| crystal | case | functional | remark | ground-state IAO charge of Hf [e] |
|---|---|---|---|---|
| HfO2 (monoclinic, (001) orientation) on SiO2 (amorphous) | Hf atom (bonded to 6 O at 1.95 to 2.32 Å; 3.4 Å from the defect's centre; 1.4 Å into the monoclinic HfO2 from the interface) at an O vacancy with added 2 H (charge +4; 0.1 Å into the amorphous SiO2 from the interface) in a stack | DFT-HSE06 | one small model of the interface; the passivant doesn't stay bonded at the defect | 1.61 |